Simulation summary

The (111) face of Ga3GeO6 (space group Ia-3, #206) was studied in DFT (r2SCAN) (remark: perhaps lowered by a distortion), where its surface energy γ equals 0.1 J/m2.